Computed values

With LAK on r²SCAN geometries, we obtain for an O atom (bonded to 1 In and 2 Ga; 2.55 Å from the defect) at an O vacancy holding one H (charge -1; as H on metal; the missing O was bonded to 1 In, 1 Ga and 2 Zn; nearest metals Ga at 1.9 Å, Zn at 2.1 Å, In at 2.3 Å, Ga at 2.4 Å and Zn at 2.5 Å) in a-InGaZnO₄ (cooling rate 270 K/ps) (remark: such values missed their lab check; a learned potential made the glass; metals trap two of the electrons, and in HSE06 such forms are almost never as stable as charge +1) a ¹⁷O quadrupole coupling constant (C_Q) of -4.81 MHz.

Calculations on a freestanding [0001]-oriented nanowire, 1.22 nm in diameter, of hexagonal Ru [P6₃/mmc] (temperature 300 K, axial current flow, 37 atoms in the 1D unit cell) with RPBE on rescaled r²SCAN geometries (remark: not checked against measurements; functionals differ widely on its moments; the k-mesh may miscount a channel) yield a ballistic Landauer conductance at μ − E_F = -0.2 eV of 13.7 G₀, a ballistic Landauer conductance at μ − E_F = -0.1 eV of 12.4 G₀, a ballistic Landauer conductance at μ − E_F = +0.1 eV of 10.7 G₀ and a ballistic Landauer conductance at μ − E_F = +0.2 eV of 12.7 G₀.

With optB88-vdW//r²SCAN+rVV10, we obtain for the reaction Mo(CO)6 → Mo(CO)5* + CO* at a full inhibitor layer of butanethiol (bound by BuSH → C4H9S* + ½ H2; 5.9 per nm²) on bare Mo(110) (1.54 nm² cell) (remark: not checked against measurements; other bonds change too; the inhibitors move aside, over an unknown barrier) an energy change of reaction from isolated reactants to adsorbed products of -0.23 eV.

With PBEsol on HSE06 geometries, we obtain for a defect pair of substitutional Al and the Co interstitial in diamond cubic Si (charge 0, spin 1, about C3v symmetry, nucleus: Si with 4 Si at 2.35 to 2.36 Å, 4.58 Å from the atom with the most spin, mean of 3 alike) (remark: the isotropic part lacks core polarization) an isotropic HFCC of ²⁹Si of -2.74 MHz and a ²⁹Si anisotropic hyperfine parameter b (with A∥ = a + 2b) of -0.70 MHz.

With r²SCAN+rVV10, we obtain for the band of the bend of OH bonded to Si (mixed with the Si-O stretch of OH bonded to Si; motion of the slab's own bonds; the lower in wavenumber of 2 such; one mode per cell) at the reacting site before the step O-H* + SiHCl3 → O-SiHCl2* + HCl on amorphous SiO2 with 4.1 OH per nm² (1.5 nm² cell) (remark: not checked against measurements; one small patch, and a learned potential made the glass; less sure, as it couples to atoms that were held) an infrared band strength per cell for out-of-plane polarisation of 20 km/mol.

Calculations on polar orthorhombic (Pca21) HfO2 ((111) film at -1% biaxial strain, uniform polarization reversal through the tetragonal structure) with DFT (PBEsol) (remark: the same calculation in r2SCAN+rVV10 missed its lab check; real films switch at far lower fields) yield an intrinsic coercive field from the maximum slope of the switching path, forward of 17.4 MV/cm and a backward intrinsic coercive field (maximum-slope estimate from the switching path) of 17.6 MV/cm.

Calculations on the gas-phase dissociation SnMe3(Me-amd)⁺ → SnMe3⁺ + Me-amd (Me-amd: N,N'-dimethylacetamidinato) with ωB97M-V//ωB97X-D3(BJ) (remark: not checked against measurements) yield a dissociation energy (T = 0 K) of 2.34 eV.